According to rev-vdW-DF2, Mo(CH2CHCHCH2)3 adsorbed on Mo(110) precovered with 9.1 NH per nm² (1.75 nm² cell) (remark: this method missed its lab check on clean surfaces; an adsorbed state may be short-lived; the layer has a lower arrangement that the search missed; the clean surface was searched harder than the layer; it binds differently on the clean surface) has a change in adsorption energy from the clean surface (positive if weaker) of 5.19 eV. According to RPBE//rev-vdW-DF2, SiHCl3 adsorbed on (100)-oriented, Co/Si-terminated CoSi after prior adsorption of 3.4 CH2CHCH2 per nm² (A = 1.17 nm²) (remark: the same calculation in rev-vdW-DF2 missed its lab check on clean surfaces; the layer rearranges into a higher form than its reference, and a lower one may exist; a pose with a barely broken bond is lower; an adsorbed state may be short-lived; it may split as it lands) has a change in adsorption energy from the clean surface (positive if weaker) of 1.08 eV. At the r²SCAN+rVV10//rev-vdW-DF2 level, Ru(PhEt)(chd) adsorbed on Ru(10-15) precovered with 1.2 PhEt per nm² (1.69 nm² cell, PhEt: ethylbenzene, chd: 1,3-cyclohexadiene) (remark: the same calculation in rev-vdW-DF2 missed its lab check on clean surfaces; an adsorbate's ring lies on the surface, and has nearly left its metal; a bond is so stretched that an adsorbate may be little more than its pieces; an adsorbed state may be short-lived) shows a change in adsorption energy from the clean surface (positive if weaker) of 0.36 eV. At the rev-vdW-DF2 level, BH2 adsorbed on Rh(111) precovered with 1.3 hfac per nm² (1.57 nm² cell, hfac: hexafluoroacetylacetonate) (remark: this method missed its lab check on clean surfaces; the clean surface's cell may differ in width) shows a change in adsorption energy from the clean surface (positive if weaker) of 0.01 eV. According to optB88-vdW//rev-vdW-DF2, CH2CH2I adsorbed on (111)-oriented iridium after prior adsorption of 1.9 C₅H₅ groups per nm² (A = 1.61 nm²) (remark: the same calculation in rev-vdW-DF2 missed its lab check on clean surfaces; the layer has a lower arrangement that the search missed; the clean surface's cell may differ in width) has a change in adsorption energy from the clean surface (positive if weaker) of 0.21 eV. At the rev-vdW-DF2 level, Ti(CH3)Cl3 adsorbed on Al-terminated Al3Ti(110) precovered with 3.6 CH3CH(CH2)CH3 per nm² (1.4 nm² cell) (remark: this method missed its lab check on clean surfaces; it binds differently on the clean surface) shows a change in adsorption energy from the clean surface (positive if weaker) of 1.69 eV. At the RPBE//rev-vdW-DF2 level, SiH3Cl adsorbed on Si-terminated NbSi2(10-12) precovered with 9.1 Cl per nm² (A = 1.53 nm²) (remark: the same calculation in rev-vdW-DF2 missed its lab check on clean surfaces; the surface itself rearranges; the layer rearranges into a lower form than its reference; an adsorbed state may be short-lived; the layer has a lower arrangement that the search missed; the search may have missed a lower arrangement of the layer; may include a further rebuilding of the surface; it binds differently on the clean surface) shows a change in adsorption energy from the clean surface (positive if weaker) of 0.37 eV. According to rev-vdW-DF2, Si2H6 adsorbed on Si-terminated TaSi2(10-12) precovered with 15.7 F per nm² (A = 1.53 nm²) (remark: this method missed its lab check on clean surfaces; the surface itself rearranges; the layer rearranges into a lower form than its reference; it may split as it lands; an adsorbate has partly split; the layer has a lower arrangement that the search missed; the search may have missed a lower arrangement of the layer; may include a further rebuilding of the surface; it binds differently on the clean surface) has a change in adsorption energy from the clean surface (positive if weaker) of 0.99 eV. According to RPBE//rev-vdW-DF2, SiH2CH3 on EtCp-precovered (1.9 nm⁻²) Ni/Si-terminated NiSi(111) (A = 1.54 nm²) (remark: the same calculation in rev-vdW-DF2 missed its lab check on clean surfaces; the clean surface's cell may differ in width) has a change in adsorption energy from the clean surface (positive if weaker) of 0.09 eV. At the optB88-vdW//rev-vdW-DF2 level, SiH4/C54-TiSi2(111) (Si termination, I precoverage 6.6 nm⁻²) (A = 1.36 nm²) (remark: the same calculation in rev-vdW-DF2 missed its lab check on clean surfaces; the surface itself rearranges; an adsorbed state may be short-lived; a pose with a barely broken bond is lower) shows a change in adsorption energy from the clean surface (positive if weaker) of -0.02 eV. According to rev-vdW-DF2, atomic I adsorbed on Si-terminated CoSi2(111) precovered with 2.7 Me-amd per nm² (1.49 nm² cell, Me-amd: N,N'-dimethylacetamidinate) (remark: this method missed its lab check on clean surfaces; the layer rearranges into a lower form than its reference; the layer has a lower arrangement that the search missed; the clean surface's cell may differ in width) has a change in adsorption energy from the clean surface (positive if weaker) of -0.29 eV. According to r²SCAN+rVV10//rev-vdW-DF2, SiH2Cl2 adsorbed on Si-terminated MnP-type RhSi(011) (axes b < a < c) precovered with 4.4 CH2CHCH2 per nm² (A = 1.58 nm²) (remark: the same calculation in rev-vdW-DF2 missed its lab check on clean surfaces; an adsorbed state may be short-lived) has a change in adsorption energy from the clean surface (positive if weaker) of 0.14 eV. According to RPBE//rev-vdW-DF2, SiH3N(CH3)2 at Si-terminated MoSi2(112) (tetragonal polymorph) precovered by 4.0 PF3 per nm² (A = 1.24 nm²) (remark: the same calculation in rev-vdW-DF2 missed its lab check on clean surfaces; the surface itself rearranges; the layer rearranges into a lower form than its reference; an adsorbed state may be short-lived; the layer has a lower arrangement that the search missed; the search may have missed a lower arrangement of the layer; it binds differently on the clean surface) has a change in adsorption energy from the clean surface (positive if weaker) of 0.53 eV. According to RPBE//rev-vdW-DF2, AlH(CH3)2 adsorbed on the Al/Ni-terminated (110) surface of NiAl precovered with 1.2 iPr-dad per nm² (1.64 nm² cell, iPr-dad: 1,4-diisopropyl-1,4-diazabutadiene) (remark: the same calculation in rev-vdW-DF2 missed its lab check on clean surfaces; the clean surface's cell may differ in width) has a change in adsorption energy from the clean surface (positive if weaker) of 0.31 eV. At the rev-vdW-DF2 level, MoCl4 adsorbed on Si-terminated Mo3Si(110) precovered with 7.4 Cl per nm² (A = 1.35 nm²) (remark: this method missed its lab check on clean surfaces; the layer rearranges into a higher form than its reference, and a lower one may exist; it may split as it lands) shows a change in adsorption energy from the clean surface (positive if weaker) of 2.62 eV. According to rev-vdW-DF2, Cu(P(CH3)3)(acac) adsorbed on Al-terminated θ-CuAl2(001) precovered with 15.9 Al per nm² (1.83 nm² cell, acac: acetylacetonate) (remark: this method missed its lab check on clean surfaces; an adsorbed state may be short-lived; a bond is so stretched that an adsorbate may be little more than its pieces; the clean surface was searched harder than the layer; it binds differently on the clean surface) has a change in adsorption energy from the clean surface (positive if weaker) of 0.92 eV.